DFT results

* Zr4GeC2 [Cmcm]: r2SCAN meta-GGA mean interband ε2 from 800 to 2500 nm 24
* C5H8N4O2 [Pca21, #29]: r²SCAN+rVV10 nearest neighbours (H–N) 1.05 Å, nearest neighbours (C–H) 1.09 Å, nearest neighbours (C–O) 1.21 Å, nearest neighbours (N–N) 1.29 Å, nearest neighbours (C–N) 1.33 Å